First-principles data

rev-vdW-DF2//r2SCAN+rVV10 predicts that the removal of one surface atom as Nb(g) on Nb(110) surface carrying 1.1 adsorbed hydrogen atoms per nm², with no termination before adsorption (surface area of 0.92 nm² per cell) (remark: not checked against measurements; an upper bound) has a removal energy at the easiest site found, with any ligands taken from the surface of 8.85 eV.
PBEsol gives S diffusion along the Σ5 (210)[001] symmetric tilt grain boundary in fcc Ir (remark: the same calculation in r2SCAN missed its lab check) an E_seg relative to the most stable bulk Ir site (negative = bound) of -1.89 eV.
LAK on r2SCAN geometries gives an O atom (bonded to 2 In and 2 Zn; 2.52 Å from the defect) at interstitial H (charge +1; as a hydroxyl; nearest metals In at 2.5 Å, In at 2.6 Å, Zn at 2.6 Å, In at 2.7 Å and Zn at 2.7 Å) in amorphous In-Ga-Zn-O (In:Ga:Zn = 5:1:3) (remark: such values missed their lab check; a learned potential made the glass) a ¹⁷O C_Q of -2.08 MHz.
r2SCAN+rVV10//rev-vdW-DF2 gives the reaction Cu(P(CH3)3)Cp(g) + 1/2 CH3CH2OH(g) → Cu(s) + CpH(g) + P(CH3)3(g) + 1/2 CH3CHO(g) (remark: this method missed its lab check, putting depositions too far uphill) an electronic reaction energy ΔEr of 0.20 eV, a ΔG_rxn (200 °C, each gas at 1 bar) of -0.56 eV, a ΔG_rxn (300 °C, each gas at 1 bar) of -0.69 eV and a ΔG_rxn (400 °C, each gas at 1 bar) of -0.82 eV.
TASK gives Si_N near the Si₃N₄/GaN polar-face interfaces (3.9 Å deep in GaN, interface 1, Ga-face (0001) GaN/Si₃N₄) (remark: one site in one model; shallow levels aren't counted; includes a wider rearrangement of the stack) a thermodynamically stable charge state for EF at the GaN valence band maximum of 3 e and a thermodynamically stable charge state at EF = E_CBM in GaN of -1 e.
r2SCAN+rVV10 predicts that a free-standing (-111) film of 6 cation layers cut from monoclinic (P21/c) HfO2 (with 2 H2O taken up on each face, doped with 2 La for Hf and 1 O vacancy per 44 Å² cell, dopants in the outermost cation layer) (remark: not checked against measurements; includes a lasting rearrangement of the host) has a solution energy E_sol of La from hexagonal La₂O₃, with release of monoclinic HfO₂ of -0.148 eV per La.
r2SCAN gives decohesion between adjacent (110) planes in BaTiO₃ (barium titanium oxide) [P4mm] (tetragonal perovskite, cut through one atomic plane with its atoms divided between the two faces, O-terminated on both) (remark: in r2SCAN the structure is unstable, or nearly so, even before it's strained; this cut was chosen for its relaxed work, and a flat one may break fewer bonds) a rigid decohesion energy at an opening of 1.05 Å of 2.456 J/m², a rigid decohesion energy at an opening of 1.4 Å of 3.124 J/m², a rigid decohesion energy at an opening of 1.9 Å of 3.719 J/m², a rigid decohesion energy at an opening of 2.6 Å of 4.107 J/m², a rigid decohesion energy at an opening of 3.6 Å of 4.293 J/m² and an unrelaxed W_sep at large separation of 4.364 J/m².
CCSD(T)//ωB97X-D3(BJ) gives the gas-phase dissociative ionization e⁻ + Te(NH2)(NHtBu) → Te(NH2) + NHtBu⁺ (rearranged) + 2 e⁻ (remark: not checked against measurements) a thermochemical onset at 0 K of 7.24 eV.
r2SCAN predicts that WC (tungsten carbide) [P6̄m2] (WC-type phase, uniaxially strained normal to (112̄0), no Poisson relaxation) has an elastic strain energy per atom under a tensile strain of 1.2% of 3.3 meV atom⁻¹, an elastic strain energy per atom under a tensile strain of 3% of 20.1 meV atom⁻¹, an elastic strain energy per atom under a tensile strain of 6% of 75.1 meV atom⁻¹, an elastic strain energy per atom under a tensile strain of 9% of 157.9 meV atom⁻¹, an elastic strain energy per atom under a tensile strain of 12% of 263.0 meV atom⁻¹ and an elastic strain energy per atom under a tensile strain of 15% of 385.2 meV atom⁻¹.
r2SCAN gives a H interstitial in zinc-blende GaSb (defect charge of -1) a nearest-neighbor H–Ga distance of 1.62 Å, a H–Ga stretching force constant for the nearest Ga atom of 8.7 eV/Å², an interatomic distance r between H and its 2nd–4th closest Ga atoms of 2.70 Å, a bond-stretching force constant between hydrogen and each of its 2nd to 4th closest gallium atoms of -0.2 eV/Å², a separation between the hydrogen atom and each of its 3 nearest antimony atoms of 3.06 Å and a H–Sb stretching force constant for the 3 nearest Sb neighbors of 0.2 eV/Å².
r2SCAN+rVV10 gives the reaction Si-Si + HCl → Si-Cl + H-Si of one molecule with one Si-Si bond in amorphous Si₄₄O₆₆ (SiOₓ, x = 1.5) (at one 2.31 Å bond picked as typical, with the attacked Si bonded to 1 O and 3 Si, and the leaving Si to 3 O and 1 Si at angles of 105°, 111° and 116° to the bond, before the molecule comes) (remark: the glass is a bond-switching model) a q_Bader(attacked Si) of 1.27 e and an AIM charge on the departing silicon atom of 2.32 e.
r2SCAN+rVV10 predicts that the 8-formula-unit perovskite BaZrO₃ cell containing 2 Nb in place of Zr and 1 vacant Ba site (lowest-energy configuration found, zero stress, space group R3̄m, pseudocubic axes with a ≤ b ≤ c) (remark: not checked against measurements) has a unit cell parameter a of 4.150 Å, a cell length b of 4.150 Å, a lattice constant c of 4.150 Å, a volume per formula unit of 71.46 Å^3, an avg. ∠M–X–M (X = anion linking MX₆ octahedra) of 174.9 deg and a greatest deviation of any interaxial angle from 90° of 0.2 deg.